| formula | case | method | remark | result |
|---|---|---|---|---|
| amorphous InZnO_x (In/Zn = 5/1) | In atom (bonded to 6 O at 2.12 to 2.32 Å), quenched structure 5, no defects | r2SCAN meta-GGA | such values missed their lab check, which had only other elements; a learned potential made the glass | quadrupole coupling C_Q of ¹¹⁵In -144 MHz; field-gradient asymmetry η 0.81 |
| amorphous indium gallium zinc oxide with an atomic ratio of In:Ga:Zn = 2:3:1 | In atom (bonded to 6 O; to 5 O without the defect; 2.61 Å from the defect) at interstitial H (charge -1; as a hydroxyl; nearest metals Ga at 2.3 Å, Zn at 2.5 Å, In at 2.6 Å, Ga at 3.1 Å and In at 3.1 Å) | r2SCAN meta-GGA | such values missed their lab check, which had only other elements; a learned potential made the glass; metals trap two of the electrons, and in HSE06 such forms are almost never as stable as charge +1; includes a lasting rearrangement of the glass | quadrupole coupling C_Q of ¹¹⁵In -315 MHz; field-gradient asymmetry η 0.64 |
| amorphous In-Ga oxide (In:Ga = 1:2) | In atom (bonded to 6 O; 2.77 Å from the defect) at an O vacancy holding two H (charge 0; as two H on metals; the missing O was bonded to 1 In and 2 Ga; nearest metals Ga at 2.0 Å, Ga at 2.2 Å, In at 2.3 Å, Ga at 2.8 Å and Ga at 3.5 Å) | HSE06 on r²SCAN geometries | such values missed their lab check, which had only other elements; a learned potential made the glass | quadrupole coupling C_Q of ¹¹⁵In -214 MHz |
| amorphous InGaO_x (In/Ga = 2/1) | In atom (bonded to 5 O; 3.95 Å from the defect) at an O vacancy holding one H (charge -1; as H on metal; the missing O was bonded to 2 In and 2 Ga; nearest metals In at 1.6 Å, In at 2.0 Å, Ga at 2.2 Å, Ga at 3.0 Å and Ga at 3.3 Å) | HSE06 on r²SCAN geometries | such values missed their lab check, which had only other elements; a learned potential made the glass; it may ionize in a larger cell; metals trap two of the electrons, and in HSE06 such forms are almost never as stable as charge +1; includes a lasting rearrangement of the glass | quadrupole coupling C_Q of ¹¹⁵In -423 MHz |
| amorphous indium gallium zinc oxide with an atomic ratio of In:Ga:Zn = 4:1:1 | In atom (bonded to 6 O; 2.68 Å from the defect) at interstitial H (charge -1; as a hydroxyl; nearest metals Ga at 2.5 Å, Ga at 2.5 Å, In at 2.6 Å, In at 2.7 Å and In at 2.8 Å) | r2SCAN meta-GGA | such values missed their lab check, which had only other elements; a learned potential made the glass; the structure isn't a minimum in HSE06; metals trap two of the electrons, and in HSE06 such forms are almost never as stable as charge +1 | quadrupole coupling C_Q of ¹¹⁵In -245 MHz; field-gradient asymmetry η 0.42 |
| amorphous In-Ga-Zn oxide (In:Ga:Zn = 3:1:1) | In atom (bonded to 6 O at 2.09 to 2.26 Å), defect-free, quenched sample 7 | r2SCAN meta-GGA | such values missed their lab check, which had only other elements; a learned potential made the glass | quadrupole coupling C_Q of ¹¹⁵In -139 MHz; field-gradient asymmetry η 0.69 |
| amorphous In-Zn oxide (In:Zn = 1:2) | In atom (bonded to 5 O; to 4 O without the defect; 3.92 Å from the defect) at interstitial H (charge -1; as H on metal; nearest metals Zn at 1.6 Å, In at 2.2 Å, Zn at 2.4 Å, In at 3.1 Å and Zn at 3.1 Å) | LAK on r²SCAN geometries | such values missed their lab check, which had only other elements; a learned potential made the glass; usually not the lowest form at this charge | quadrupole coupling C_Q of ¹¹⁵In 148 MHz |
| amorphous indium gallium zinc oxide with an atomic ratio of In:Ga:Zn = 2:1:3 | In atom (bonded to 5 O; 3.50 Å from the defect) at interstitial H (charge -1; as H on metal; nearest metals In at 1.8 Å, Zn at 2.4 Å, Zn at 2.5 Å, In at 2.8 Å and Zn at 3.0 Å) | HSE06 on r²SCAN geometries | such values missed their lab check, which had only other elements; a learned potential made the glass; usually not the lowest form at this charge | quadrupole coupling C_Q of ¹¹⁵In -163 MHz |
| amorphous InGaO_x (In/Ga = 3/1) | In atom (neighbours O at 2.07, 2.11, 2.12 and 2.14 Å; H at 1.88 Å; nearest metal Ga at 3.04 Å; 1.88 Å from the defect) at an O vacancy holding one H (charge +1; as H on metal; the missing O was bonded to 4 In; nearest metals In at 2.0 Å, In at 2.2 Å, In at 2.4 Å, In at 2.6 Å and In at 3.3 Å) | LAK on r²SCAN geometries | such values missed their lab check, which had only other elements; a learned potential made the glass; the sign means little, as η is near 1 | quadrupole coupling C_Q of ¹¹⁵In -236 MHz; field-gradient asymmetry η 0.92 |
| amorphous InZnO_x (In/Zn = 1/3) | In atom (bonded to 5 O; to 6 O without the defect; 2.69 Å from the defect) at an O vacancy holding two H (charge 0; as two H on metals; the missing O was bonded to 3 In and 1 Zn; nearest metals In at 1.7 Å, Zn at 2.3 Å, In at 2.4 Å, In at 2.7 Å and In at 3.6 Å) | HSE06 on r²SCAN geometries | such values missed their lab check, which had only other elements; a learned potential made the glass | quadrupole coupling C_Q of ¹¹⁵In -250 MHz |
| amorphous indium gallium zinc oxide with an atomic ratio of In:Ga:Zn = 3:2:1 | In atom (bonded to 6 O at 2.07 to 2.48 Å), quenched structure 5, no defects | HSE06 on r²SCAN geometries | such values missed their lab check, which had only other elements; a learned potential made the glass | quadrupole coupling C_Q of ¹¹⁵In 296 MHz |
| amorphous indium gallium zinc oxide with an atomic ratio of In:Ga:Zn = 2:1:2 | In atom (with a share of the trapped electrons; neighbours O at 2.14, 2.15 and 2.35 Å; nearest metal Zn at 2.71 Å; 3.26 Å from the defect) at interstitial H (charge -1; as a hydroxyl; nearest metals Ga at 2.3 Å, Zn at 2.4 Å, In at 2.9 Å, Zn at 3.1 Å and In at 3.3 Å) | r2SCAN meta-GGA | such values missed their lab check, which had only other elements; a learned potential made the glass; the structure isn't a minimum in HSE06; metals trap two of the electrons, and in HSE06 such forms are almost never as stable as charge +1; includes a lasting rearrangement of the glass | quadrupole coupling C_Q of ¹¹⁵In -425 MHz; field-gradient asymmetry η 0.30 |